Simulation summary

r²SCAN predicts that InB3P2Sb2 (P-4m2) has a formation energy of 0.2 eV atom⁻¹.
rVV10 predicts that ZrSn3TeSe7 (Pm) has a formation energy of -0.5 eV atom⁻¹.
SevenNet-0 (machine-learned potential) predicts that Cu2Al2SO3 (Cm) has a formation energy of -1.6 eV atom⁻¹.
r2SCAN+SOC gives Lu3SeS2 (P-3m1) a formation energy of -2.0 eV atom⁻¹.
GGA-PBEsol predicts that CaPdAl6 (P4/mmm) has a formation energy of -0.4 eV atom⁻¹.
vdW-DF-C09 predicts that LaCoIn5 (P4/mmm) has a formation energy of -0.3 eV atom⁻¹.
PET-OMat-S (machine-learned potential) gives MgRh5 (P-62m) a formation energy of -0.1 eV atom⁻¹.
r2SCAN+rVV10 predicts that ScZr3O (Pm-3m) has a formation energy of -1.2 eV atom⁻¹.
MS-B86bl predicts that NbPd2Al (P4/mmm) has a formation energy of -0.7 eV atom⁻¹.
PET-OMat-S (machine-learned potential) gives SrTaN2 (R-3m) a formation energy of -1.1 eV atom⁻¹.
r²SCAN gives Mo3S5Se (Cm) (remark: doubtful: it includes the strain energy of another functional's geometry) a formation energy of -0.7 eV atom⁻¹.
PET-OMat-S (machine-learned potential) predicts that Ti2TaVC4 (P2/m) has a formation energy of -0.7 eV atom⁻¹.
BEEF-vdW gives Hf2Pd3Ag (P4mm) a formation energy of -0.6 eV atom⁻¹.
HSE predicts that LaHfPd2Ga2 (P-3m1) (remark: doubtful: it includes the strain energy of another functional's geometry) has a formation energy of -0.9 eV atom⁻¹.
rev-vdW-DF2 gives Sc3In2Al (P4/mmm) (remark: doubtful: it includes the strain energy of another functional's geometry) a formation energy of -0.5 eV atom⁻¹.
BEEF-vdW gives RbIBr2 (P63/mmc) (remark: doubtful: it relaxed to a cell whose proportions differ from the given one's by over 8%) a formation energy of -1.2 eV atom⁻¹.